First-principles data

Task: estimate the r2SCAN meta-GGA result for RbK2IrH6 (space group Fm-3m).
Answer: cohesive energy per atom with spin-orbit coupling (SOC) 2.73 eV per atom